Calculations on Si3Ge (P-4m2) with a substitutional Sb concentration of 1.9×10²⁰/cm³ (0.521% of Si lattice sites) (long-range-ordered alloy, q = 0 dopant with periodic images, nearest neighbors 2 Si and 2 Ge, r2SCAN lattice of the undoped host, site point group mm2, no SOC) with LAK on r²SCAN geometries (remark: not checked against measurements; another form is close in energy, and other methods may prefer it) yield an electron–dopant scattering potential (rms matrix element × cell volume) for states 0.40 Å⁻¹ apart and 0.20 eV from the band edge of 38 eV Å³.

Calculations on cubic SrTiO3 (Pm-3m) with W on 12.5% of the Ti sites (2.1×10²¹ cm⁻³) (periodic array of neutral dopants, at the undoped r2SCAN lattice, no spin-orbit coupling) with LAK on r²SCAN geometries (remark: not checked against measurements) yield an electron–dopant scattering potential (rms matrix element × cell volume) for states 0.80 Å⁻¹ apart and 0.09 eV from the band edge of 86 eV Å³.

With TASK on r²SCAN+rVV10 geometries, we obtain for I-substituted 2H-WS2 (P63/mmc, 6.25% of the S sublattice, 2.3×10²¹ dopants/cm³) (layered crystal in bulk form, neutral dopant superlattice, r2SCAN+rVV10 cell parameters of the undoped host, SOC excluded) (remark: not checked against measurements) an electron–dopant scattering potential (rms matrix element × cell volume) for states 1.14 Å⁻¹ apart and 0.01 eV from the band edge of 55 eV Å³.

Calculations on Sb-substituted cubic SrTiO3 (Pm-3m) ([Sb] = 2.1×10²¹ cm⁻³, 12.5% of Ti sites) (periodic charge-neutral doping, pristine r2SCAN lattice constants, SOC not included) with TASK on r²SCAN geometries (remark: not checked against measurements; forms that distort the whole host were lower) yield an electron–dopant scattering potential (rms matrix element × cell volume) for states 0.80 Å⁻¹ apart and 0.09 eV from the band edge of 71 eV Å³.

Calculations on O-doped InN (P63mc, 2.78% of N sites substituted, 8.9×10²⁰ cm⁻³) (periodic charge-neutral doping, pristine r2SCAN lattice constants, SOC not included) with TASK on r²SCAN geometries (remark: not checked against measurements) yield an electron–dopant scattering potential (rms matrix element × cell volume) for states 0.55 Å⁻¹ apart and 1.44 eV from the band edge of 37 eV Å³.

With DFT-r2SCAN, we obtain for InAlP2 (P-4m2) with Te on 1.56% of the P sites (3.4×10²⁰ cm⁻³) (ordered alloy, periodic array of neutral dopants, at the undoped r2SCAN lattice, no spin-orbit coupling) (remark: not checked against measurements) an electron–dopant scattering potential (rms matrix element × cell volume) for states 1.11 Å⁻¹ apart and 0.14 eV from the band edge of 98 eV Å³.

Calculations on InGaZnO4 (R3m) doped with yttrium to 7.7×10²⁰ atoms/cm³ (6.25% of the indium sites) (crystal with separate Ga and Zn layers, neutral dopants in a periodic supercell, undoped r2SCAN lattice parameters, without SOC) with DFT-r2SCAN (remark: not checked against measurements) yield an electron–dopant scattering potential (rms matrix element × cell volume) for states 0.60 Å⁻¹ apart and 1.09 eV from the band edge of 38 eV Å³.

With LAK on r²SCAN geometries, we obtain for α-Ga2O3:Hf (R-3c) with Hf_Ga on 3.12% of Ga sites, 1.3×10²¹ cm⁻³ (periodic charge-neutral doping, pristine r2SCAN lattice constants, SOC not included) (remark: not checked against measurements) an electron–dopant scattering potential (rms matrix element × cell volume) for states 0.70 Å⁻¹ apart and 1.31 eV from the band edge of 33 eV Å³.

Calculations on Zn2SnO4 (P4122) with W on 6.25% of the Zn sites (1.5×10²¹ cm⁻³) (periodic array of neutral dopants, site beside 6 O, at the undoped r2SCAN lattice, site symmetry 2, no spin-orbit coupling) with HSE06 on r²SCAN geometries (remark: not checked against measurements) yield an electron–dopant scattering potential (rms matrix element × cell volume) for states 0.81 Å⁻¹ apart and 1.69 eV from the band edge of 12 eV Å³.

With DFT-r2SCAN, we obtain for C-doped BAs (F-43m, 5.7×10²⁰ cm⁻³, 1.56% of B sites substituted) (periodic charge-neutral doping, pristine r2SCAN lattice constants, SOC not included) (remark: not checked against measurements; its carriers are neither clearly free nor bound) an electron–dopant scattering potential (rms matrix element × cell volume) for states 0.66 Å⁻¹ apart and 0.01 eV from the band edge of 71 eV Å³.

Calculations on 3C-SiC (F-43m) with O on 1.56% of the Si sites (7.6×10²⁰ cm⁻³) (periodic array of neutral dopants, at the undoped r2SCAN lattice, site symmetry mm2, no spin-orbit coupling) with TASK on r²SCAN geometries (remark: not checked against measurements) yield an electron–dopant scattering potential (rms matrix element × cell volume) for states 1.44 Å⁻¹ apart and 0.00 eV from the band edge of 28 eV Å³.

With LAK on r²SCAN geometries, we obtain for InP (F-43m) with Sc on 6.25% of the In sites (1.2×10²¹ cm⁻³) (periodic array of neutral dopants, at the undoped r2SCAN+rVV10 lattice, no spin-orbit coupling) (remark: not checked against measurements) an electron–dopant scattering potential (rms matrix element × cell volume) for states 1.07 Å⁻¹ apart and 0.81 eV from the band edge of 78 eV Å³.

With DFT-r2SCAN, we obtain for Zn2SnO4 (P4122) doped with 1.5×10^21 cm^-3 Si on Zn sites (6.25% substitution) (r2SCAN cell dimensions of the dopant-free crystal, periodic neutral dopants on 4-coordinate sites with O ligands, local point group 2, spin-orbit effects excluded) (remark: not checked against measurements; another form is close in energy, and other methods may prefer it) an electron–dopant scattering potential (rms matrix element × cell volume) for states 0.81 Å⁻¹ apart and 1.69 eV from the band edge of 4 eV Å³.

With TASK on r²SCAN geometries, we obtain for InGaZnO4 (R3m) with Mn on 11.1% of the Ga sites (1.4×10²¹ cm⁻³) (crystal with Ga and Zn in separate layers, periodic array of neutral dopants, at the undoped r2SCAN lattice, no spin-orbit coupling) (remark: not checked against measurements) an electron–dopant scattering potential (rms matrix element × cell volume) for states 0.73 Å⁻¹ apart and 1.51 eV from the band edge of 55 eV Å³.

Calculations on InGaZnO4 (R3m) doped with tungsten to 4.9×10²⁰ atoms/cm³ (4% of the gallium sites) (Ga, Zn in separate layers, ordered array of neutral dopants, undoped-host r2SCAN cell, site point group 3m, SOC off) with DFT-r2SCAN (remark: not checked against measurements; another form is close in energy, and other methods may prefer it) yield an electron–dopant scattering potential (rms matrix element × cell volume) for states 0.50 Å⁻¹ apart and 0.80 eV from the band edge of 12 eV Å³.

Calculations on B-doped InSb (F-43m, 4.5×10²⁰ cm⁻³, 3.12% of In sites substituted) (periodically arranged neutral impurities, cell dimensions from r2SCAN+rVV10 for the undoped crystal, no spin-orbit interaction) with TASK on r²SCAN geometries (remark: not checked against measurements) yield an electron–dopant scattering potential (rms matrix element × cell volume) for states 0.83 Å⁻¹ apart and 0.74 eV from the band edge of 250 eV Å³.

With DFT-r2SCAN, we obtain for GaN (P63mc) with In on 2.78% of the Ga sites (1.2×10²¹ cm⁻³) (periodic array of neutral dopants, at the undoped r2SCAN lattice, no spin-orbit coupling) (remark: not checked against measurements) an electron–dopant scattering potential (rms matrix element × cell volume) for states 0.61 Å⁻¹ apart and 1.21 eV from the band edge of 38 eV Å³.

With DFT-r2SCAN, we obtain for GaP (F-43m) with O on 6.25% of the P sites (1.5×10²¹ cm⁻³) (periodic array of neutral dopants, at the undoped r2SCAN lattice, no spin-orbit coupling) (remark: not checked against measurements) an electron–dopant scattering potential (rms matrix element × cell volume) for states 1.15 Å⁻¹ apart and 0.03 eV from the band edge of 59 eV Å³.

Calculations on F-43m BP with [Si_B] = 1.3×10²¹ cm⁻³ (3.12% of B sites) (periodic charge-neutral doping, pristine r2SCAN lattice constants, SOC not included) with HSE06 on r²SCAN geometries (remark: not checked against measurements) yield an electron–dopant scattering potential (rms matrix element × cell volume) for states 0.69 Å⁻¹ apart and 0.04 eV from the band edge of 9 eV Å³.

With LAK on r²SCAN geometries, we obtain for GaAlAs2 (P-4m2) with a substitutional Se concentration of 3.4×10²⁰/cm³ (1.56% of As lattice sites) (atomically ordered alloy, neutral dopants on a regular lattice, r2SCAN cell of the dopant-free crystal, SOC off) (remark: not checked against measurements) an electron–dopant scattering potential (rms matrix element × cell volume) for states 1.11 Å⁻¹ apart and 0.00 eV from the band edge of 98 eV Å³.

Calculations on Zn2SnO4 (P4122) doped with 1.5×10^21 cm^-3 Zr on Sn sites (12.5% substitution) (periodic charge-neutral doping, pristine r2SCAN lattice constants, SOC not included) with TASK on r²SCAN geometries (remark: not checked against measurements) yield an electron–dopant scattering potential (rms matrix element × cell volume) for states 0.81 Å⁻¹ apart and 1.69 eV from the band edge of 54 eV Å³.

With TASK on r²SCAN geometries, we obtain for InAs (F-43m) with Y on 3.12% of the In sites (5.6×10²⁰ cm⁻³) (periodic array of neutral dopants, at the undoped r2SCAN+rVV10 lattice, no spin-orbit coupling) (remark: not checked against measurements) an electron–dopant scattering potential (rms matrix element × cell volume) for states 0.90 Å⁻¹ apart and 1.27 eV from the band edge of 120 eV Å³.

Calculations on Si-doped InN (P63mc, 6.25% of In sites substituted, 2.0×10²¹ cm⁻³) (periodic charge-neutral doping, pristine r2SCAN lattice constants, SOC not included) with LAK on r²SCAN geometries (remark: not checked against measurements) yield an electron–dopant scattering potential (rms matrix element × cell volume) for states 0.55 Å⁻¹ apart and 1.44 eV from the band edge of 34 eV Å³.

With DFT-r2SCAN, we obtain for CdSe:Cl (wurtzite, P63mc) with Cl_Se on 6.25% of the Se sublattice, 1.1×10²¹ cm⁻³ (periodically arranged neutral impurities, cell dimensions from r2SCAN+rVV10 for the undoped crystal, no spin-orbit interaction) (remark: not checked against measurements) an electron–dopant scattering potential (rms matrix element × cell volume) for states 0.45 Å⁻¹ apart and 0.98 eV from the band edge of 54 eV Å³.

Calculations on zinc-blende SiC (3C, F-43m) containing 7.6×10²⁰ V atoms/cm³ in place of 1.56% of the Si atoms (neutral dopants in a periodic supercell, lattice constants fixed at the undoped r2SCAN values, -42m site symmetry, without SOC) with TASK on r²SCAN geometries (remark: not checked against measurements; another form is close in energy, and other methods may prefer it) yield an electron–dopant scattering potential (rms matrix element × cell volume) for states 1.44 Å⁻¹ apart and 0.00 eV from the band edge of 3 eV Å³.

With LAK on r²SCAN+rVV10 geometries, we obtain for chlorine-doped 2H-WS2 (P63/mmc) at a doping level of 3.7×10²⁰ atoms/cm³ (1% S-site substitution) (no SOC, bulk layered, periodic neutral dopants at the undoped r2SCAN+rVV10 lattice constants, m site) (remark: not checked against measurements; another form is close in energy, and other methods may prefer it) an electron–dopant scattering potential (rms matrix element × cell volume) for states 0.79 Å⁻¹ apart and 0.02 eV from the band edge of 43 eV Å³.

Calculations on α-Ga2O3 (R-3c) with Zr on 3.12% of the Ga sites (1.3×10²¹ cm⁻³) (periodic array of neutral dopants, at the undoped r2SCAN lattice, no spin-orbit coupling) with LAK on r²SCAN geometries (remark: not checked against measurements) yield an electron–dopant scattering potential (rms matrix element × cell volume) for states 0.70 Å⁻¹ apart and 1.31 eV from the band edge of 45 eV Å³.

Calculations on Si3Ge (P-4m2) with a substitutional Pb concentration of 3.8×10²⁰/cm³ (3.12% of Ge lattice sites) (atomically ordered alloy, neutral dopants on a regular lattice, r2SCAN cell of the dopant-free crystal, SOC off) with TASK on r²SCAN geometries (remark: not checked against measurements) yield an electron–dopant scattering potential (rms matrix element × cell volume) for states 0.57 Å⁻¹ apart and 0.21 eV from the band edge of 24 eV Å³.